LaSnF7 (P21/c) | G₀W₀@r2SCAN, before the exciton | calculated Eg (G0W0, no excitonic correction): 10.05 eV
defect chalcopyrite magnesium gallium selenide | G₀W₀@r2SCAN, before the exciton | calculated Eg (G0W0, no excitonic correction): 3.42 eV
triclinic Mg4TiN4 (P-1) | G₀W₀@r2SCAN, before the exciton | calculated Eg (G0W0, no excitonic correction): 3.02 eV
trigonal BaSr2MgSi2O8 (P-3m1) | G₀W₀@r2SCAN, before the exciton | calculated Eg (G0W0, no excitonic correction): 7.85 eV
monoclinic C15H8O2NF3 (Cc) | G₀W₀@r2SCAN, before the exciton | calculated Eg (G0W0, no excitonic correction): 5.54 eV
monoclinic Sn2O3 (ditin trioxide) (P21/c) | G₀W₀@r2SCAN, before the exciton | calculated Eg (G0W0, no excitonic correction): 3.28 eV
monoclinic Na3BiO4 (P2/c) | G₀W₀@r2SCAN, before the exciton | calculated Eg (G0W0, no excitonic correction): 3.25 eV
orthorhombic dicalcium germanide | G₀W₀@r2SCAN, before the exciton | calculated Eg (G0W0, no excitonic correction): 0.95 eV
monoclinic C18H14O2N4 (C2/c) | G₀W₀@r2SCAN, before the exciton | calculated Eg (G0W0, no excitonic correction): 5.17 eV
monoclinic Hg2Cd2ZnSe5 (C2) | G₀W₀@r2SCAN, before the exciton | calculated Eg (G0W0, no excitonic correction): 0.94 eV
LiSnSe2 (Cm) | G₀W₀@r2SCAN, before the exciton | calculated Eg (G0W0, no excitonic correction): 2.42 eV
β-aluminium titanate | G₀W₀@r2SCAN, before the exciton | calculated Eg (G0W0, no excitonic correction): 5.73 eV
hawleyite (cadmium(II) sulfide) | G₀W₀@r2SCAN, before the exciton | calculated Eg (G0W0, no excitonic correction): 2.36 eV
rhombohedral RbSnCl3 (rubidium trichlorostannate) (R3c) | G₀W₀@r2SCAN, before the exciton | calculated Eg (G0W0, no excitonic correction): 5.19 eV
monoclinic Tl2Sn2S5 (C2/c) | G₀W₀@r2SCAN, before the exciton | calculated Eg (G0W0, no excitonic correction): 2.47 eV
orthorhombic BaCaGe (Pnma) | G₀W₀@r2SCAN, before the exciton | calculated Eg (G0W0, no excitonic correction): 0.76 eV